Simulation summary

Q: What does r²SCAN give for tetragonal Pt2Ca4N [I4/mmm]?
A: The Fermi-level DOS projected onto Ca 3d orbitals (per eV per Ca atom) is 0.32, the Fermi-level DOS projected onto Pt 5d orbitals (per eV per Pt atom) is 0.091 and the Fermi-level DOS projected onto N 2p orbitals (per eV per N atom) is 0.22.